First-principles data

crystal	space group	case	observed	method	ΔHf [eV atom⁻¹]
CoMnF6	R-3	-	-	PBE+U	-2.48
Lu2Mn13O16	C2/m	-	-	r2SCAN+U	-2.24
CaMg(TeO3)2	P3m1	-	-	DFT-PBE	-1.80
Hf9Re4Se	P63/mmc	-	-	DFT-r2SCAN	-0.44
Ca2AsI	R-3m	no spin	-	DFT-r2SCAN	-1.65
Li2PtI6	P-31m	-	-	r2SCAN+rVV10	-0.58
Fr2CsTe2	R-3m	-	-	DFT-r2SCAN	-1.10
CsCuAu2S2	Cmcm	-	-	r2SCAN+rVV10	-0.50
BaAu2SnS4	I222	-	-	DFT-HSE06	-0.84
Ca2Rh3B	R-3m	-	-	DFT-r2SCAN	-0.34
Zr5Os4Cu	P4/nmm	-	-	DFT-r2SCAN	-0.52
antifluorite Li2O	-	no spin	Li2O (Fm-3m): formation enthalpy -599 kJ/mol (298 K)	DFT-r2SCAN	-1.98
Sr2HfReO6	P21/c	-	-	DFT-r2SCAN	-2.93
Cr2TeO5	P21/m	-	-	r2SCAN+U	-1.81
RbNaPa2Se6	P-31m	-	-	r2SCAN+rVV10	-1.54
K2CuIO6	R3	-	-	DFT-r2SCAN	-0.95